First-principles data

According to r2SCAN+rVV10, Cl6 Na3 Nd1 in R3 has a density of 2.69 g/cm³ and an energy above competing phases of 46 meV/atom.
At the r2SCAN meta-GGA level, Sr2AuSb in Fm-3m shows a density of 6.69 g/cm³ and a cohesive energy of 3.46 eV/atom.
At the r2SCAN meta-GGA level, F3 N1 Sc2 in R-3m shows a density of 3.89 g/cm³, an energy above competing phases of 232 meV/atom and a cohesive energy of 5.91 eV/atom.
At the r2SCAN meta-GGA level, Be1 O5 Si2 in P2/c shows a density of 2.60 g/cm³, an energy above competing phases of 30 meV/atom and a cohesive energy of 6.40 eV/atom.
At the r2SCAN meta-GGA level, Co3 O6 Y1 in P2$_{1}$/c shows a density of 6.27 g/cm³, an energy above competing phases of 7 meV/atom and a cohesive energy of 5.50 eV/atom.
At the r2SCAN+rVV10 level, Cl1 I1 In2 in I-4m2 shows a density of 5.02 g/cm³, an energy above competing phases of 22 meV/atom and a cohesive energy of 2.74 eV/atom.
According to r2SCAN meta-GGA, N5 Sc4 Ta1 in I4/m has a density of 6.48 g/cm³, an energy above competing phases of 25 meV/atom, a cohesive energy of 6.83 eV/atom and a states at Fermi level of 0.21 per eV per atom.
According to DFT (PBEsol), B2 Ba1 Tc2 in I4/mmm has a density of 6.44 g/cm³, an energy above competing phases of 282 meV/atom and a states at Fermi level of 0.43 per eV per atom.
At the r2SCAN+rVV10 level, In1 Na1 Sb2 in Pca2$_{1}$ shows a density of 5.01 g/cm³, an energy above competing phases of 32 meV/atom and a cohesive energy of 2.63 eV/atom.
According to r2SCAN+D4, Al2 Pt1 Te7 V2 in P3m1 has a density of 6.15 g/cm³, an energy above competing phases of 56 meV/atom and a states at Fermi level of 0.00 per eV per atom.
At the r2SCAN meta-GGA level, Al1 Fe1 Mn1 Sc1 in F-43m shows a density of 5.14 g/cm³, an energy above competing phases of 151 meV/atom, a cohesive energy of 4.04 eV/atom and a states at Fermi level of 0.05 per eV per atom.
At the r2SCAN+rVV10 level, Ag1 Ba8 P5 in P222$_{1}$ shows a density of 4.83 g/cm³, an energy above competing phases of -6 meV/atom and a cohesive energy of 3.92 eV/atom.
At the r2SCAN meta-GGA level, Y6IrO12 in R-3 shows a density of 5.95 g/cm³, an energy above competing phases of -24 meV/atom and a cohesive energy of 6.73 eV/atom.
According to r2SCAN meta-GGA, Hf1 Te5 in Cmcm has a density of 6.39 g/cm³, an energy above competing phases of -22 meV/atom, a cohesive energy of 3.48 eV/atom and a states at Fermi level of 0.03 per eV per atom. In experiments on Hf1 Te5 (Cmcm), the density is 6.858 g/cm³ (X-ray lattice constants).
According to r2SCAN meta-GGA, half-Heusler LiInSi has a density of 4.11 g/cm³, an energy above competing phases of 37 meV/atom and a cohesive energy of 3.09 eV/atom.
At the r2SCAN meta-GGA level, CsZn2SiAs3 in P42/mmc shows a density of 5.01 g/cm³, an energy above competing phases of 41 meV/atom, a cohesive energy of 2.78 eV/atom and a states at Fermi level of 0.17 per eV per atom.